hexagonal La2O3, (N_O–Vac_La) defect complex, charge +2, at a 4-fold site of O, C1 symmetry, local vibrational mode: the 3rd highest of 3; r2SCAN; mode kinetic energy fraction on O at 1.27 Å from the defect's N: 0.43; mode kinetic energy fraction on O at 1.25 Å from the defect's N: 0.38; proportion of the vibrational mode's kinetic energy localised on the nitrogen of the defect: 0.18
InP, (P_In–P_In) defect complex, charge +2, Cs symmetry, local vibrational mode: the 8th highest of 12 found about its light atoms, in a phonon gap; r2SCAN (remark: the defect has a further local mode, which wasn't calculated; further local modes may be missing; may depend on the cell's size and k-points); fraction of the mode's kinetic energy on one P atom 2.23 Å from the defect P atom: 0.21; mode kinetic-energy fraction on the defect's P with the larger nearest P-P separation: 0.15; fraction of the mode's kinetic energy on the defect P whose nearest-P distance is the shorter: 0.12; mode KE fraction on P at 2.25 Å from the defect P (maximum over 2 such atoms): 0.11; mode KE fraction on P at 2.28 Å from the defect P (maximum over 2 such atoms): 0.05; fraction of the mode's kinetic energy on a P atom 2.25 Å from the defect P (smaller fraction of 2 such atoms): 0.05
GaN, (Ge_Ga–Mg_Ga) defect complex, charge 0, C1 symmetry, local vibrational mode: the 4th highest of 4, in a phonon gap; r2SCAN; mode kinetic energy fraction on N at 2.07 Å from the defect's Mg: 0.02; polar angle θ of the displacement relative to c (defect Mg): 38 °
C in Fd-3m, Sn on C's site next to interstitial C, charge -2, Cs symmetry, local vibrational mode: the 5th highest of 6 found about its light atoms, mostly of atoms other than the defect's C; r2SCAN (remark: the defect has a further local mode, which wasn't calculated); modal KE fraction (nearby C, maximum of 3 values): 0.16; mode kinetic energy fraction on the 2nd-largest contributor of 3 nearby C atoms: 0.15; fraction of the mode's kinetic energy on one C atom 1.38 Å from the defect C atom: 0.14; fraction of the mode's kinetic energy on one C atom 1.32 Å from the defect C atom: 0.08; fraction of the mode's kinetic energy on one C atom 1.37 Å from the defect C atom: 0.07; proportion of the vibrational mode's kinetic energy localised on the carbon of the defect: 0.03
tetragonal HfSiO4 in I41/amd, (F_O–Vac_Hf) defect complex, charge -1, C1 symmetry, local vibrational mode: the 3rd highest of 3 found about its light atoms, in a phonon gap; r2SCAN (remark: may lie within the host's longitudinal optical band); fractional contribution to the kinetic energy of the mode from one oxygen atom located 1.49 Å from the defect oxygen: 0.38; fractional contribution to the mode kinetic energy from a Si atom in the neighbourhood of the defect: 0.28; proportion of the vibrational mode's kinetic energy localised on the oxygen of the defect: 0.19
cubic Sc2O3 in Ia-3, (Vac_O–H_i) defect complex, charge -1, C1 symmetry, local vibrational mode: the 3rd highest of 3; r2SCAN; proportion of the vibrational mode's kinetic energy localised on the hydrogen of the defect: 0.71; mode kinetic energy fraction on O at 2.34 Å from the defect's H: 0.04; vibration angle of the defect's H atom from a ⟨111⟩ direction: 13 °
3C-SiC, point defect N_i, 3C polytype, charge 0, C2v symmetry, local vibrational mode: the 3rd highest of 4; r2SCAN; proportion of the vibrational mode's kinetic energy localised on the nitrogen of the defect: 0.72; higher of the kinetic energy distribution (KED) fractions for the 2 silicon atoms 1.69 Å from the defect's nitrogen: 0.10; kinetic energy fraction of the mode localized on the smaller contributor of the 2 Si neighbors at 1.69 Å from the defect N: 0.09; mode KE fraction on one C (1.39 Å from defect N): 0.02; vibration angle of the defect's N atom from a ⟨110⟩ direction: 1 °
bixbyite In2O3, (N_O–Ti_In) defect complex, charge +2, C1 symmetry, local vibrational mode: the 2nd highest of 2; r2SCAN (remark: may lie within the host's longitudinal optical band); proportion of the vibrational mode's kinetic energy localised on the nitrogen of the defect: 0.47; mode KE fraction on one Ti (1.92 Å from defect N): 0.14; mode kinetic energy fraction on O at 1.51 Å from the defect's N: 0.11; fractional contribution to the mode kinetic energy from an O atom in the neighbourhood of the defect: 0.07; vibration angle of the defect's N atom from a ⟨100⟩ direction: 12 °